Simulation summary

According to rev-vdW-DF2, C1 O1 in Pnma, No. 62 (under 0.5 GPa pressure) has a calculated band gap of 5.06 eV.

At the GGA-PBEsol level, F1 Ge1 Sr1 in R-3m, No. 166 shows a calculated band gap of 0.55 eV.